Calculated properties

Al3 Cu1 Ru2 (Pmma) by LDA -> calculated band-gap energy 0.00 eV
ordered BeZn0.25Cd0.75S0.5Te1.5 (Fmm2) by r2SCAN -> E_f -0.54 eV/atom